Computed values

Within r²SCAN+rVV10, Hg4Te2SeS [I-42m] is found to have a nearest neighbours (Hg–S) of 2.58 Å, a nearest neighbours (Hg–Se) of 2.70 Å and a nearest neighbours (Hg–Te) of 2.80 Å.
Within DFT (r2SCAN), O₆Pb₃Ti [Cmc2₁] is found to have a nearest neighbours (Ti–O) of 1.74 Å and a nearest neighbours (Pb–O) of 2.16 Å.
Cu₂MgSSiTe₃ [Cm] was studied in r²SCAN+rVV10, where its nearest neighbours (Si–S) equals 2.18 Å, its nearest neighbours (Cu–S) equals 2.28 Å, its nearest neighbours (Mg–S) equals 2.48 Å and its nearest neighbours (Si–Te) equals 2.52 Å.
Within DFT (r2SCAN), As₂NdNi₂ [P4/nmm] is found to have a nearest neighbours (Ni–As) of 2.37 Å and a nearest neighbours (Nd–Ni) of 3.13 Å.
Within DFT (r2SCAN), Li₂O₇P₂Pd [Imma] is found to have a nearest neighbours (P–O) of 1.50 Å, a nearest neighbours (Li–O) of 1.94 Å and a nearest neighbours (Pd–O) of 2.03 Å.
Within DFT (r2SCAN), Ca₂S₄Zr [Pbam] is found to have a nearest neighbours (Zr–S) of 2.54 Å and a nearest neighbours (Ca–S) of 2.79 Å.
sodium iron phosphate [Pnma] was studied in r²SCAN+U, where its nearest neighbours (P–O) equals 1.53 Å, its nearest neighbours (Fe–O) equals 2.00 Å and its nearest neighbours (Na–O) equals 2.32 Å.
aluminium vanadate [Cmcm] was studied in DFT (r2SCAN), where its nearest neighbours (V–O) equals 1.65 Å and its nearest neighbours (Al–O) equals 1.89 Å.
zirconium diselenide [R3̄m] was studied in r²SCAN+rVV10, where its nearest neighbours (Zr–Se) equals 2.69 Å.
La3MnGaSe7 [P63] was studied in r²SCAN+rVV10, where its nearest neighbours (Ga–Se) equals 2.36 Å, its nearest neighbours (Mn–Se) equals 2.69 Å and its nearest neighbours (La–Se) equals 2.98 Å.
AgAlSTe [I2₁2₁2₁] was studied in r²SCAN+rVV10, where its nearest neighbours (Al–S) equals 2.27 Å, its nearest neighbours (Al–Te) equals 2.59 Å and its nearest neighbours (Ag–S) equals 2.61 Å.
Within r²SCAN+U, Er₂Mn₂O₇ pyrochlore is found to have a nearest neighbours (Mn–O) of 1.91 Å and a nearest neighbours (Er–O) of 2.13 Å.
Within DFT (r2SCAN), Ru₂SnU₂ [P4/mbm] is found to have a nearest neighbours (U–Ru) of 2.72 Å and a nearest neighbours (Ru–Sn) of 2.90 Å.
Within r²SCAN+U+rVV10, Br₂CoO₃Sb₂ [P1̄] is found to have a nearest neighbours (Co–O) of 2.00 Å, a nearest neighbours (Sb–O) of 2.01 Å, a nearest neighbours (Co–Br) of 2.53 Å and a nearest neighbours (Sb–Br) of 2.81 Å.
Within DFT (r2SCAN), FeCr2S4 [C2/m] is found to have a nearest neighbours (Cr–S) of 2.35 Å and a nearest neighbours (Fe–S) of 2.43 Å.
Mo2Ga2C [P63/mmc] was studied in DFT (r2SCAN), where its nearest neighbours (Mo–C) equals 2.11 Å and its nearest neighbours (Ga–Ga) equals 2.45 Å.